Calculated properties

When near-interface H interstitial in SiO2/Si(111) (2.0 Å into the amorphous SiO2 from interface 2, bonded to 1 O at charge +1, bonded to 1 H at charge -1, Fermi level at the VBM of Si, against H2 molecules) is calculated with HISS (remark: one site in one model; the defect moves or rebonds away from this site; not checked against measurements), the formation energy, charge state 0 is 1.34 eV and the formation energy, charge state -1 is 2.68 eV.

We ran r2SCAN+rVV10//rev-vdW-DF2 on MoH2(cyclo[CCHCHCHCH])Cp adsorbed on Mo(110) (remark: the same calculation in rev-vdW-DF2 missed its lab check) and found that its E_f [reference phases: Mo(s), CH4(g), H2(g)] is 8.11 eV.